{"formula": "clean Ir(111)", "case": "band of the antisymmetric C-H stretch of CH3 bonded to N (the highest in wavenumber of 3 such; one mode per cell) at the reacting site after the step Hf(NMe2)4 → Hf(NMe2)3* + NMe2*, computational cell 1.0 nm² in area", "xc": "rev-vdW-DF2", "remark": "such values missed their lab check in r2SCAN+rVV10; the product may have lower forms", "harmonic vibrational frequency [cm-1]": 3040}
{"formula": "bare amorphous InGaZnO4", "case": "band of the Ga-C stretch of CH3 bonded to Ga (one mode per cell) at the reacting site before the step AlMe2* → AlMe* + Me* (earlier: AlMe3 monomer dissociates at its bond to Me), 1.2 nm² cell", "xc": "r2SCAN+rVV10", "remark": "such values missed their lab check in r2SCAN+rVV10; one small patch, and a learned potential made the glass", "harmonic vibrational frequency [cm-1]": 588, "harmonic frequency with H replaced by D [cm-1]": 538}
{"formula": "monoclinic ZrO2", "case": "N–Mg complex (N_O–Mg_Zr), charge +3, at a 3-fold site of O, C1 symmetry, local vibrational mode: the highest of 3", "xc": "RPBE at r2SCAN's lattice", "remark": "its lab check passed, but had no case like this", "harmonic frequency [cm-1]": 1229}
{"formula": "(001) face of silicon (2×1 structure, rest of the surface covered with H)", "case": "loss peak (mostly the Si-H stretch of SiH bonded to three Si) in the infrared difference spectrum (after less before, reacting groups only, field normal to the surface, 20 cm-1 line width) of the step H2O(g) → OH* + H* (at the two atoms of one dimer (bare Si and bare Ge)), computational cell 2.4 nm² in area", "xc": "r2SCAN+rVV10", "remark": "the product may have lower forms", "harmonic vibrational frequency [cm-1]": 2157}
{"formula": "AlN(10-10), with one NH2 on each top Al and one H on each top N", "case": "band of the symmetric N-H stretch of hydrogen-bonded NH2 bonded to Al (2 modes per cell) at the reacting site after the step N-H* + N-Hf(NH2)3* → (N)2Hf(NH2)2* + NH3 (earlier: HfCl4 binds at N-H and loses Cl as HCl, then NH3 replaces the grafted group's Cl with NH2, releasing HCl (three times)), 0.9 nm² cell", "xc": "rev-vdW-DF2", "remark": "the product may have lower forms", "intensity-weighted centroid of the harmonic frequencies [cm-1]": 3338}
{"formula": "aminated monoclinic HfO2(001), with 3.8 bridging NH2 and 3.8 bridging OH per nm²", "case": "band of the wag of NH2 bonded to two Hf (mixed with the twist of NH2 bonded to two Hf; one mode per cell) at the reacting site before the step N-H* + SiMe3(NMe2) → N-SiMe3* + HNMe2, 1.1 nm² cell", "xc": "r2SCAN+rVV10", "remark": "such values missed their lab check in r2SCAN+rVV10", "harmonic vibrational frequency [cm-1]": 728, "harmonic frequency with H replaced by D [cm-1]": 564}
{"formula": "bare Ru(0001)", "case": "band of the twist of CH2 bonded to C and three Ru (mixed with the rock of CH3 bonded to C; one mode per cell) at the reacting site before the step Et* → CH2=CH2* + H* (earlier: Et is adsorbed alone), 1.0 nm² cell", "xc": "rev-vdW-DF2", "remark": "such values missed their lab check in r2SCAN+rVV10", "harmonic vibrational frequency [cm-1]": 1310}
{"formula": "clean SnO2(110) (rutile)", "case": "band of the Sn-O stretch of O bonded to Mo and two Sn (3 modes per cell) at the reacting site after the step MoO2Cl2 → MoO2Cl* + Cl*, computational cell 1.3 nm² in area", "xc": "rev-vdW-DF2", "remark": "such values missed their lab check in r2SCAN+rVV10; the product may have lower forms; less sure, as it couples to atoms that were held", "intensity-weighted centroid of the harmonic frequencies [cm-1]": 467}
{"formula": "α-cristobalite SiO2(101) with 4.9 single silanols per nm²", "case": "band of the symmetric N-C stretch of CH3 bonded to N (mixed with the torsion of OH bonded to Si; the lower in wavenumber of 2 such; one mode per cell) at the reacting site after the step O-SiMe3* + SiH(NMe2)3 → O-SiH(NMe2)2* + SiMe3(NMe2) (earlier: SiMe3(NMe2) binds at O-H and loses NMe2 as HNMe2), 1.6 nm² cell", "xc": "rev-vdW-DF2", "remark": "such values missed their lab check in r2SCAN+rVV10; the product may have lower forms", "harmonic vibrational frequency [cm-1]": 927}
{"formula": "cubic Y2O3", "sg": "Ia-3", "case": "Zr on Y's site next to interstitial O, charge +1, C1 symmetry, local vibrational mode: the only one, mainly a stretch of O-O", "xc": "HSE06 at r2SCAN's lattice", "remark": "its lab check passed, but had no case like this", "harmonic frequency [cm-1]": 1003}
{"formula": "2H-WS2", "case": "H–Cl complex (H_i–Cl_S), 2H polytype, at the measured lattice, charge 0, Cs symmetry, local vibrational mode: the 3rd highest of 6, a bend or wag of H across its bonds to W and Cl", "xc": "DFT-r2SCAN", "harmonic frequency [cm-1]": 647, "ω_harm (defect H → D) [cm-1]": 485}
{"formula": "GaP", "case": "vacancy–Si complex (Vac_Ga–Si_Ga), charge -2, Cs symmetry, local vibrational mode: the 3rd highest of 4", "xc": "RPBE at r2SCAN's lattice", "harmonic frequency calculated in the 64-atom host supercell with one k-point [cm-1]": 431}